| formula | case | functional | remark | O K-edge onset energy (σ = 0.25 Mb) [eV] | intensity-weighted mean energy of the O K-edge absorption (528–548 eV) [eV] | energy position of peak 1 of 2 in the O K-edge X-ray absorption near-edge structure [eV] | energy of the 2nd of 2 maxima in the oxygen K-edge X-ray absorption spectrum [eV] |
|---|---|---|---|---|---|---|---|
| InGaZnO4 (amorphous, low density, 4.75 g/cm³) | O atom (neighbours Ga at 1.80 Å (which has 4 O), Zn at 1.95 Å (4 O), In at 2.13 Å (5 O)), defect-free quenched configuration #7, spectral broadening 1 eV, measured ZnO peak used as the energy calibration standard | r²SCAN with half a core hole | such values missed their lab check; a learned potential made the glass | 532.17 | 538.93 | 536.5 | 541.8 |
| amorphous GaZnO_x (Ga/Zn = 2/1) | O atom (neighbours Ga at 1.87 Å (which has 4 O), Ga at 1.89 Å (4 O), Ga at 2.15 Å (5 O)), defect-free quenched configuration #5, spectral broadening 1 eV, measured ZnO peak used as the energy calibration standard | LAK with a full core hole on r²SCAN geometries | such values missed their lab check; a learned potential made the glass | 532.62 | 538.49 | 534.5 | 538.0 |